At the r2SCAN+rVV10 level, the etch step (*O)3Si(OH) + HF(g) → (*O)2SiF(OH) + *OH (HF breaking the Si-O back bond, with a neighbouring group of the surface as the proton's relay) on amorphous SiO2 terminated with free OH groups at 1.4 per nm² (four-coordinate Si site, Si-O = 1.62/1.64/1.64/1.66 Å in the initial state, 1.64 Å bond dissociates, 1.45 nm² periodic cell) (remark: not checked against measurements; one patch of a glass that a learned potential made; one site of one small amorphous model; other bonds change too; the surface is metastable, as it has a lower form) shows a reaction energy (from the separated reactants to the product) of -1.12 eV.
At the binary-encounter-Bethe (BEB) theory on G0W0 levels//ωB97X-D3(BJ) level, gaseous MoF3Cl3 (name: trichlorotrifluoromolybdenum) (remark: not checked against measurements) shows an electron-impact ionization rate coefficient (Maxwellian electrons, kT = 2 eV) of 1.8e-16 m³/s, an electron-impact ionization rate coefficient (Maxwellian electrons, kT = 3 eV) of 2e-15 m³/s, an electron-impact ionization rate coefficient (Maxwellian electrons, kT = 5 eV) of 1.7e-14 m³/s and an electron-impact ionization rate coefficient (Maxwellian electrons, kT = 10 eV) of 1e-13 m³/s.
According to r2SCAN with half a core hole, an O atom (neighbours Ga at 1.90 Å (which has 5 O), Zn at 1.90 Å (4 O), Zn at 1.95 Å (4 O)) in a-Ga-Zn-O (cation ratio Ga:Zn = 2:1) (quenched structure 2, no defects, broadening of 1 eV, energy axis shifted so the ZnO peak matches experiment) (remark: such values missed their lab check; a learned potential made the glass) has an onset of the O K-edge absorption (where the cross-section reaches 0.25 Mb) of 531.88 eV, a centroid of the O K-edge absorption (over 528 to 548 eV) of 538.92 eV, a peak energy of the O K-edge absorption (1st of 3 peaks) of 535.7 eV, a peak energy of the O K-edge absorption (2nd of 3 peaks) of 538.9 eV and a peak energy of the O K-edge absorption (3rd of 3 peaks) of 544.6 eV.
According to r2SCAN+rVV10//rev-vdW-DF2, the cyclo[CH(SiCl2)CHCHCHCH]* → cyclo[CH(SiCl)CHCHCHCH]* + Cl* step on C54-TiSi2(131) (Si/Ti termination, axes a < b < c) (remark: the same calculation in rev-vdW-DF2 missed its lab check; the saddle has no imaginary mode on a rigid slab; the barrier may be too low, as DFT didn't follow the whole path) has an activation barrier from the adsorbed reactant of 0.18 eV.
According to r2SCAN with a full core hole, the mean spectrum of 8 random O atoms in amorphous In-Ga-Zn oxide (In:Ga:Zn = 3:1:1) (defect-free, quenched sample 8, 1 eV broadening, energy scale calibrated to ZnO's measured peak) (remark: not checked against measurements; a learned potential made the glass) has a peak cross-section of the O K-edge absorption (1st of 2 peaks) of 0.91 Mb and a peak cross-section of the O K-edge absorption (2nd of 2 peaks) of 0.74 Mb.
At the r2SCAN+rVV10//rev-vdW-DF2 level, the bimolecular surface step from Al(CH3CH(CH2)CH3)2* + NiCl2* to Al(CH3CH(CH2)CH3)2Cl* + NiCl* on Ni2Al3(10-11) terminated by Al atoms (remark: this method puts whole depositions too far uphill) shows a reaction energy (each species adsorbed separately) of 0.11 eV.
According to PW6B95-D3(BJ)//ωB97X-D3(BJ), the gas-phase addition Mo((CH3)3CN)2Cl2 + NH3 → Mo((CH3)3CNH)((CH3)3CN)(NH2)Cl2 (remark: not checked against measurements) has a reaction enthalpy at 298 K of -22.3 kJ/mol.
According to r2SCAN molecular dynamics, the recoil ejection of HfS4 from the surface of rearranged form of bare monoclinic HfO2(001), then modified (O replaced by S: 8.5 per nm²) (kick along the outward normal to the group HfS4 as a whole with ligands that it shared with its neighbours, which has 2 Hf-O and 7 S-Hf bonds to the surface and whose Hf lies 1.38 Å below the highest atom, 1.06 nm² cell at 0 K, one trajectory after a recoil of 17.59 eV, the departing fragment being the kicked atoms with any ligands that hung on them, less any that have broken away) has a force pulling the departing fragment back (at 173.79 fs) of 1.25 eV/Å, a force pulling the departing fragment back (at 194.79 fs) of 0.89 eV/Å, a force pulling the departing fragment back (at 242.64 fs) of 0.69 eV/Å and a force pulling the departing fragment back (at 296.81 fs) of 0.24 eV/Å.
At the LAK with a full core hole on r2SCAN geometries level, an O atom (neighbours In at 2.08 Å (which has 5 O), In at 2.09 Å (5 O), In at 2.19 Å (5 O), In at 2.39 Å (6 O)) in amorphous mixed oxide of indium, gallium and zinc in the atomic proportions 10:1:1 (quenched structure 5, no defects, broadening of 1 eV, energy axis shifted so the ZnO peak matches experiment) (remark: not checked against measurements; a learned potential made the glass) shows a peak cross-section of the O K-edge absorption (1st of 3 peaks) of 1.08 Mb, a peak cross-section of the O K-edge absorption (2nd of 3 peaks) of 0.77 Mb and a peak cross-section of the O K-edge absorption (3rd of 3 peaks) of 0.46 Mb.
At the r2SCAN-D4//ωB97X-D3(BJ) level, the reaction Cr(CO)5(PF3)(g) → Cr(CO)4(PF3)(g) + CO(g) (remark: not checked against measurements) shows a bond dissociation energy at 0 K of 2.00 eV.
According to rev-vdW-DF2, the elementary step HCHO* ⟶ CH2* + O* on a Ru(0001) surface precovered with 2,4-dimethylpentadienyl (C7H11) at 1.3 nm⁻² (1.59 nm² cell, dmpd: 2,4-dimethylpentadienyl) (remark: this method missed its lab check on clean surfaces' barriers; any barrier to entering the layer is left out) has an energy of the transition state relative to the gas-phase reactant of -0.40 eV.
According to r2SCAN+rVV10, an antipolar Pbca ZrO2 (001) slab in vacuum (6 cation layers) (planes indexed using lattice constants 10.1, 5.3, 5.1 Å, after adsorption of 2 HF on each face of the 53 Å² cell) (remark: not checked against measurements) has a surface stress along the cell's 5.26 Å edge (positive if tensile) of 0.33 N/m, a surface stress perpendicular to the cell's 5.26 Å edge (positive if tensile) of 0.58 N/m and a magnitude of the shear surface stress along the cell's 5.26 Å edge of 0.00 N/m.
At the r²SCAN level, Pt on Si's site next to Sb on Si's site in diamond cubic Si in Fd-3m (net spin 0 μB at charge +1 and 1 μB at charge 0) shows a mass-weighted displacement ΔQ between the charge states (+1/0) of 1.92 amu^½ Å and a largest displacement of an atom between the charge states (+1/0) of 0.11 Å.
According to r2SCAN on r2SCAN+rVV10 geometries, a surface Ir atom (bonded to 9 Ir, and to 2 C of the adsorbate; 0.2 Å above the adsorbate-free surface's top heavy atom) beside intact adsorbed CoCp2 on bare Ir(111) (coverage 0.98 per nm²) (remark: partly dissociated, with a bond stretched by over 18%; may be in another magnetic state) has a Bader charge of Ir (ground state) of 0.06 e and a Bader charge of Ir (with the core hole, counting its charge) of -0.10 e.
At the RPBE on rescaled r2SCAN geometries level, the Mn-Mn pair (Mn on Cu's site) in cubic copper in #225 (supercell of 108 sites, antiferromagnetically aligned pair, relaxed distance 2.58 Å, unrelaxed 2.53 Å, 4 shared host neighbours) (remark: the same calculation in r2SCAN missed its lab check on indium's pairs in Cu and Ag) shows a binding energy (positive if they attract) of 0.034 eV.
According to r²SCAN, tetragonal (P42/nmc) ZrO2 with V on 3.12% of the cation sites and N on 1.56% of the anion sites (stress-free, one quasi-random Zr31VO63N cell) (remark: not checked against measurements) has a mean optical permittivity of 5.17.
According to LAK on r2SCAN geometries, an O atom (bonded to 2 In and 2 Zn; 2.40 Å from the defect) at interstitial H (charge -1; as H on metal; nearest metals Zn at 1.7 Å, In at 1.9 Å, Zn at 2.6 Å, In at 3.2 Å and In at 3.3 Å) in amorphous mixed oxide of indium, gallium and zinc in the atomic proportions 5:1:3 (remark: such values missed their lab check; a learned potential made the glass; usually not the lowest form at this charge; includes a lasting rearrangement of the glass; the sign means little, as η is near 1) has a quadrupole coupling C_Q of ¹⁷O of -3.51 MHz.
At the rev-vdW-DF2 level, CH3CH(CH3)OH on Mo(110) with 10.7 preadsorbed F atoms per nm² (A = 1.12 nm²) (remark: the layer has a lower arrangement that the search missed) shows a shortest bond from adsorbate O to surface Mo of 2.32 Å, a C-C bond length within the adsorbate of 1.51 Å and a C-O bond length within the adsorbate of 1.52 Å.
At the r²SCAN level, an O atom (bonded to 2 Ga and 2 Zn; 3.22 Å from the defect) at an O vacancy holding one H (charge +1; as H on metal; the missing O was bonded to 2 In and 1 Zn; nearest metals In at 2.1 Å, Zn at 2.5 Å, Zn at 2.6 Å, In at 2.7 Å and Zn at 3.2 Å) in amorphous mixed oxide of indium, gallium and zinc in the atomic proportions 2:1:2 (remark: such values missed their lab check; a learned potential made the glass) shows a quadrupole coupling C_Q of ¹⁷O of 1.74 MHz and a field-gradient asymmetry η of 0.26.
At the BEEF-vdW on rescaled rev-vdW-DF2 geometries level, diffusion of subsurface O toward the Si-terminated tetragonal MoSi2(112) surface (4 O* per cell, areal density 4.8 nm⁻², weakest-binding O emerging from its minimum-energy site ≤ 2.15 Å deep to its minimum-energy surface site, other O* staying adsorbed) (remark: not checked against measurements; a lower route may have been missed; not the effective barrier, as the route passes a lower minimum that would trap the atom) shows an energy of the saddle point relative to the starting site (without zero-point energy) of 0.27 eV.
According to r2SCAN+rVV10//rev-vdW-DF2, an adlayer of CN on Al/Ru-terminated RuAl(110) (1.01 nm² cell) (remark: not checked against measurements; at best metastable in rev-vdW-DF2; a forced packing, past saturation; the slab's lower magnetic state isn't used) has a mean formation energy per adsorbate (13.8 per nm², against CH4(g), NH3(g) and H2(g)) of 3.59 eV.
At the PBEsol level, a rutile TiO2 supercell (16 formula units) with 1 Gd and 1 Ta substituting for Ti atoms (T = 0 K, single domain, strain fixed at the zero-stress geometry, most favorable configuration found, SG Cm, ideal rutile cell axes, a ≤ b) (remark: the same calculation in r2SCAN+rVV10 missed its lab check; the rutile cell can't hold a distortion that may lower it; functionals disagree on how polar it is; the cell is polar, so this may be a frozen ferroelectric's response; undoped rutile TiO2 comes out much too soft) shows a lowest principal static permittivity of 152, a middle principal static permittivity of 206 and a highest principal static permittivity of 307.
According to r²SCAN, a free-standing 3.1 nm thick (110) film of cubic AlSc in #221 (13 atomic layers thick, [1-10] transport direction, T = 300 K) (remark: not checked against measurements) has a ballistic conductance per width of 15.3 G₀/nm, a ballistic conductance per cross-sectional area of 0.382 ×10¹⁵ S/m², a ratio to the bulk's ballistic conductance per area of 0.987 and a ratio to the bulk's conductivity (at the same constant relaxation time) of 0.831.
According to RPBE//rev-vdW-DF2, the splitting of CHCCHCC* into CHCC* and CHC* on the NiAl(100) surface with aluminum as the outermost layer (remark: the barrier may be too low, as DFT didn't follow the whole path) has an activation barrier from the adsorbed reactant of 1.58 eV.
At the r2SCAN+rVV10 level, the band of the antisymmetric C-H stretch of CH3 bonded to two Rh (one mode per cell) at the reacting site after the step AlMe3 → AlMe2* + Me* on bare Rh(111) (1.0 nm² cell) (remark: the product may have lower forms) shows a mean length of the stretching bonds of 1.096 Å and a Cartesian force constant between the bond's two atoms (along the bond) of 29.5 eV/Å².
At the B3LYP-D4/C-PCM with no outer waters level, the TaO(H2SiO4)(OH)3(H2O)²⁻ ion in water solution (distorted octahedral, singlet, ligand bound by 1 O, protonated at O ×2; ligand, in any protonation state: silicate) shows a bond length from Ta to the ligand's O of 2.000 Å, a bond length from Ta to oxo of 1.790 Å, a shortest bond length from Ta to hydroxide of 1.998 Å, a longest bond length from Ta to hydroxide of 2.051 Å and a bond length from Ta to water of 2.459 Å.
According to HSE06 on r2SCAN geometries, a Zn atom (bonded to 4 O; 2.37 Å from the defect) at interstitial H (charge -1; as H on metal; nearest metals Zn at 1.6 Å, In at 1.8 Å, Zn at 2.4 Å, Zn at 2.9 Å and Zn at 3.1 Å) in a-In-Zn-O (cation ratio In:Zn = 1:2) (remark: such values missed their lab check; a learned potential made the glass; usually not the lowest form at this charge) has a quadrupole coupling C_Q of ⁶⁷Zn of 16.8 MHz.
At the PBEsol on HSE06 geometries level, a Hg substitutional in α-germanium (at the measured lattice, charge -1, spin 1/2, about Cs symmetry, nucleus: Ge with 4 Ge at 2.44 to 2.45 Å, 3.94 Å from the atom with the most spin) (remark: probably depends on the cell's size; sensitive to the k-mesh) shows a net spin on the atom (in its Voronoi cell) of 0.019 electrons.
At the RPBE level, migration of interstitial N along the Σ5 (310) symmetric tilt grain boundary about [001] in CsCl-structured RhAl (remark: not checked against measurements) shows a migration barrier (along [001]) of 0.45 eV, a migration barrier (along [1-30]) of 2.20 eV, a migration barrier in the easiest direction minus the bulk's of 0.30 eV and a migration barrier in the easiest direction minus the bulk's, plus the segregation energy of -2.14 eV.
At the r²SCAN level, Si incorporated on the Al sublattice next to C incorporated on the O sublattice in α-aluminium oxide in #167 (charge +2, C1 symmetry, local vibrational mode: the only one, shared by the defect's C and Si) shows a share of the mode's kinetic energy (on the defect's C) of 0.68, a share of the mode's kinetic energy (on the defect's Si) of 0.17 and an angle of the motion from the c axis (for the defect's C) of 49 degrees.
At the HSE06 ΔSCF level, an N atom (bonded to 3 Ga at 1.90 to 1.92 Å and 1 Hf at 2.61 Å; 0.0 Å from the defect's centre; 0.9 Å into the GaN from the interface at the N face (000-1) of GaN) at an N dangling bond (backed by three Ga) (charge -1; 0.9 Å into the GaN from the interface at the N face (000-1) of GaN) in a stack of HfO2 on GaN(0001) (remark: atoms' shifts narrowly missed their lab check; one small model of the interface) shows a core-level N 1s binding-energy shift (relative to the same atom without the defect) of -1.86 eV.
According to r2SCAN+rVV10, Gd on Al's site in GaAlSb2 in P-4m2 (an ordered alloy) has a Bader charge of the Gd atom (defect charge 0) of 1.53 e.